Simulation summary

CuS2 (R-3m), (11-20) surface, 12.7 Å film / hybrid DFT (HSE06) / work function φ 5.38 eV
Mg4In3Ga2 (C2/m, #12), (1 1 0) surface plane, slab thickness = 8.0 Å / vdW-DF-C09 (remark: doubtful: the cells may differ in a second way, such as a distortion that only some of them made, so their differences needn't come from the stated change) / work function φ 3.81 eV
Mg3La3PdIn2, slab cut parallel to the (10-10) plane, roughly 13 angstroms thick, using the ordered phase's crystallographic axes, outermost indium atoms replaced by tin / MGGAC / work function φ 3.02 eV
AuCu3-type USn3, (1 1 1) surface plane, slab thickness = 10.5 Å / DFT (r2SCAN) (remark: not the ground state; doubtful) / work function φ 3.99 eV
NiSeS (R-3m), sheet, 1 layer / OFR2 / work function φ 4.94 eV
Sc3GeTe2 (Fddd, #70), (0 0 1) surface plane, slab thickness = 6.0 Å / DFT (r2SCAN) / work function φ 3.70 eV
ordered W0.5Mo0.5C (Imm2, #44), (1 0 0) surface plane, slab thickness = 7.2 Å / hybrid DFT (HSE06) / work function φ 4.45 eV
NiAu3 (P4/mmm, #123), (1 1 0) surface plane, slab thickness = 4.1 Å / PBEsol+SOC / work function φ 5.42 eV
TiAl (I41/amd, #141), (0 0 1) surface plane, slab thickness = 10.9 Å / DFT-PBEsol / work function φ 4.21 eV
CrIr2Rh (I4/mmm, #139), (1 0 0) surface plane, slab thickness = 3.8 Å / DFT (r2SCAN) (remark: doubtful: the result may owe much to the strain of another method's geometry) / work function φ 4.98 eV
CeTiGe (I4/mmm, #139), (1 0 0) surface plane, slab thickness = 4.0 Å / DFT-PBEsol / work function φ 3.11 eV
MoNi5 (Cmmm, #65), (1 0 0) surface plane, slab thickness = 3.6 Å / vdW-DF-C09 / work function φ 4.58 eV
Ta5Ru6Pt (Immm, #71), (0 0 1) surface plane, slab thickness = 19.0 Å / hybrid DFT (HSE06) / work function φ 4.68 eV
Ta4AuC2As (P-6m2, #187), (11-20) surface plane, slab thickness = 6.5 Å / hybrid DFT (HSE06) / work function φ 4.00 eV
AgCuAl3 (P-3m1, #164), (11-20) surface plane, slab thickness = 8.4 Å / BLYP / work function φ 3.83 eV
HoAu2 (I4/mmm, #139), (0 0 1) surface plane, slab thickness = 4.5 Å / PBEsol+SOC / work function φ 4.58 eV
Lu5Ir2 (C2/c, #15), (0 0 1) surface plane, slab thickness = 10.4 Å / DFT-PBEsol / work function φ 3.42 eV
Hf4ZrS4Se6, Sb at the Se position (site 4 of 6) in a sheet, x_Sb = 8.33% / vdW-DF-cx / work function φ 5.52 eV
RhAg8 (I4/mmm, #139), (1 0 0) surface plane, slab thickness = 8.5 Å / vdW-DF2 (remark: doubtful) / work function φ 4.65 eV
BaAgCrTe3 (P21/m, #11), (0 0 1) surface plane, slab thickness = 9.5 Å / vdW-DF2 (remark: doubtful) / work function φ 5.19 eV
ScAgSn (P63mc, #186), (10-10) surface plane, slab thickness = 15.8 Å / DFT-PBEsol / work function φ 4.65 eV
TiCoP (Pnma, #62), (0 0 1) surface plane, slab thickness = 6.8 Å / r2SCAN+rVV10 / work function φ 3.92 eV
Ti2PtAl3 (P63/mmc, #194), (10-10) surface plane, slab thickness = 13.4 Å / DFT-PBEsol / work function φ 4.03 eV
ZrCoSi (Pnma, #62), (0 1 0) surface plane, slab thickness = 5.7 Å / DFT (r2SCAN) / work function φ 4.21 eV
MnPd10 (C2/m, #12), (0 0 1) surface plane, slab thickness = 17.7 Å / DFT (r2SCAN) (remark: doubtful) / work function φ 4.68 eV
HfPtPd2, slab cut parallel to the (100) plane, t_film ≈ 10 Å, surface ∥ parent {110}_tet / DFT-PBEsol / work function φ 4.39 eV
Au2GeBi2 (P-1, #2), (0 1 0) surface plane, slab thickness = 12.0 Å / DFT (r2SCAN) / work function φ 4.12 eV
AuAg8 (I4/mmm), (110) surface, 18.2 Å film / v2-sregTM / work function φ 4.33 eV
Hf2VC3 (I4/mmm, #139), (1 1 0) surface plane, slab thickness = 9.0 Å / HSE12s+SOC / work function φ 3.70 eV
CuSn2 (Fm-3m, #225), (1 1 1) surface plane, slab thickness = 14.8 Å / DFT (r2SCAN) / work function φ 4.25 eV
VHf2NbC4 (C2/m), (010) surface, 7.9 Å film / hybrid DFT (HSE06) / work function φ 3.53 eV
La3AuGa3Ge2 (P-62m, #189), (10-10) surface plane, slab thickness = 6.3 Å / HISS / work function φ 2.66 eV